Within r2SCAN, YTeF in P63/mmc (+1.2% uniaxial strain along [11-20]) is found to have an atomic volume of 24.7 A^3/atom.
Pt₂SiSn in Fdd2 was studied in MACE-MPA-0 (machine-learned potential) (remark: doubtful: it relaxed to a cell whose proportions differ from the given one's by over 8%), where its bulk modulus B0 equals 134 GPa.
Cd₇S₃Te₄ in R3m was studied in BEEF-vdW (remark: doubtful: it includes the strain energy of another functional's geometry), where its formation energy equals -0.50 eV per atom.
Hf3Ge2 in P4/mbm (-3.6% biaxial strain in the (001) plane) was studied in optB88-vdW, where its density of electronic states g(E) within roughly 0.2 eV on either side of the Fermi level equals 0.726 states/eV per atom, its strain energy per atom equals 38.81 meV per atom and its avg. in-plane stress (+ = tension) equals -9.915 GPa.
AuCuI₆Tl₂ in I4/mmm was studied in PBEsol (remark: doubtful: two programs disagree under PBEsol), where its calculated electronic band gap equals 0.00 eV.
Within SOGGA11, Co2NiCu3Sn2 in Pm (+0.5% uniaxial strain along [001]) is found to have a net magnetic moment μ of 0.19 μB/atom.
Hf₂O₆W in C2 was studied in PBEsol, where its atomic volume equals 22.4 A^3/atom.
Within PET-OMat-S+D3(BJ) (machine-learned potential), Ge₅Ni₂Pt₃Ti₅ in C2 is found to have an atomic volume of 16.3 A^3/atom.